Simulation summary

Formula & Space group & System & Method & Result \\
\hline
C4Cl4S3 & P-1 & under 1 GPa pressure & HSE06+D3 & me* 1.33 m_e \\
CdMnSi & P4/nmm & - & HSEsol & net spin moment 0.00 μB per atom \\